Simulation summary

DFT-LDA gives BaZrO3 (perovskite, 8 f.u.) with Nb-for-Zr substitution (×2) and Ba vacancy (×1) (stress-free R-3m structure, most stable ordering found, pseudocubic frame with a ≤ b ≤ c) (remark: not checked against measurements) a lattice constant a of 4.108 Å, a lattice constant b of 4.108 Å, a lattice constant c of 4.108 Å, a volume per formula unit of 69.30 Å³, a mean bond angle at the anions that join octahedra of 174.5 degrees and a largest deviation of a cell angle from 90° of 0.2 degrees.
a mean-field microkinetic model on optB88-vdW//rev-vdW-DF2 (worse than guessing on published processes) predicts that thermal ALD of Ir on Ir(100) from Ir(acac)3, then O2 (doses: 10 Pa for 2 s then 100 Pa for 10 s, with 5 s purges, acac: acetylacetonate) (remark: this model missed its lab check; the model has no sink for the precursor's carbon, so any that stays limits growth; saturation is unsure, as dense layers rebuild the surface; etching; that may be false, as this functional puts deposition too far uphill; the outcome rests on a by-product's vapour pressure, which is very unsure; etching may be this functional's error) has a net Ir growth per cycle (400 °C) of -1.2 atoms/nm².
DD-RSH-CAM predicts that the point defect Ca_Ta in ferroelectric lithium tantalate has a transition level above valence band (+1/-2) of 2.41 eV, a transition level below conduction band (+1/-2) of 4.13 eV, a transition level above valence band (-2/-3) of 2.44 eV and a transition level below conduction band (-2/-3) of 4.10 eV.
CCSD(T) with measured sublimation enthalpies and rev-vdW-DF2's formation energy of the solid gives the reaction 1/2 [ScBr3]2(g) + 15/2 SiH2I2(g) → ScSi(s) + 5 SiHI3(g) + 3/2 SiBr2(g) + 5 H2(g) a reaction enthalpy at 298 K of 3.41 eV.
RPBE + harmonic transition-state theory on rescaled rev-vdW-DF2 geometries and vibrations predicts that N ingress at the Si-terminated (011) face of PtSi (cell axes with b < a < c, 1.3 N/nm², from the most stable site within the top 2.37 Å to the most stable site 2.37–4.73 Å below the surface) (remark: not checked against measurements; a whole plane shifted sideways, so it may depend on the slab's size) has a log10 of the rate constant in s⁻¹ (200 °C) of -1.0, a log10 of the rate constant in s⁻¹ (300 °C) of 1.5 and a log10 of the rate constant in s⁻¹ (400 °C) of 3.2.
r2SCAN-D4//rev-vdW-DF2 predicts that solid La(C9H15O2)3(phen) (C9H15O2 has SMILES CC(C)C(=O)C=C([O-])C(C)C) (P21/c molecular solid, 4 f.u. in each primitive cell, hypothetical packing borrowed from the analogous dysprosium compound) (remark: the same calculation in rev-vdW-DF2 missed its lab check on differences between like compounds) has a static sublimation energy (no vibrations) of 179.3 kJ/mol, a sublimation enthalpy at 298 K (estimated as the static energy minus 2RT) of 174.3 kJ/mol and a D4 dispersion part of the static sublimation energy of 129.9 kJ/mol.
r2SCAN meta-GGA gives a Zn atom (bonded to 4 O; 3.32 Å from the defect) at interstitial H (charge +1; as a hydroxyl; nearest metals Zn at 2.4 Å, Ga at 2.5 Å, Ga at 2.8 Å, Ga at 2.8 Å and Ga at 2.9 Å) in a-GaZnO (Ga:Zn = 2:1) (remark: such values missed their lab check; a learned potential made the glass; includes a lasting rearrangement of the glass) a quadrupole coupling C_Q of ⁶⁷Zn of -17.7 MHz and a field-gradient asymmetry η of 0.74.
HSE06 hybrid DFT gives the Zr_Al-Va_Al associate in aluminum nitride (charge -1, spin 1/2, about C1 symmetry, nucleus: Zr with 5 N at 1.93 to 2.52 Å, part of the defect, 4.27 Å from the atom with the most spin) (remark: the isotropic part lacks core polarization) an axial ⁹¹Zr hyperfine coupling b (A∥ = a + 2b) of -0.14 MHz.
r2SCAN+rVV10//rev-vdW-DF2 gives the conversion of adsorbed Ru(acac)2(CO)2 into adsorbed Ru(CH3C(O)CHC(CH2)O)(acac)(CO)2 plus adsorbed H on Ru(0001) covered beforehand with 15.7 Zn per nm² (1.59 nm² cell, acac: acetylacetonate) (remark: the same calculation in rev-vdW-DF2 missed its lab check on clean surfaces' barriers; it binds differently on the clean surface) an energy of the transition state less that on the clean surface, both relative to the gas of 4.33 eV.
RPBE//rev-vdW-DF2 gives CH3CH(CH3)O/C54-TiSi2(131) (Si/Ti-terminated, axis convention a < b < c) (remark: the same calculation in rev-vdW-DF2 missed its lab check) a formation energy (against CH4(g), H2O(g) and H2(g)) of 1.30 eV.
HISS gives the Li_Ga-H_i associate in β-gallium(III) oxide (space group C2/m) (gallium site having 4 oxygen neighbours, mean distance 1.84 Å, excess of spin-up over spin-down worth 2 μB at charge +1 and 1 μB at charge 0) (remark: the host also self-traps holes; such barriers missed their lab check, and real ones can be far lower) a Marcus capture barrier (hole capture at charge 0) of 0.01 eV.
r2SCAN ΔSCF on r2SCAN+rVV10 geometries predicts that a Si atom (in H8NSi3; bonded to 2 H and N, and to N of the surface) of the adsorbed product of the step N-H* + SiH3(NSi2H6) → N-SiH2(NSi2H6)* + H2 on β-Si3N4(0001) slab terminated by 6.0 NH2 and 6.0 NH per square nanometer of surface (0.67 nm⁻² coverage) (remark: its lab check passed, but had no case like this; the product may have lower forms) has a core-level Si 2p3/2 binding energy (from the vacuum level of the adsorbate-free surface, calibrated to one measured line) of 105.37 eV, a core-level Si 2p3/2 binding-energy shift (relative to the substrate's own line) of 0.70 eV, an initial-state part of the Si 2p3/2 shift (relative to the substrate's own line) of 0.28 eV and a final-state (screening) part of the Si 2p3/2 shift (relative to the substrate's own line) of 0.42 eV.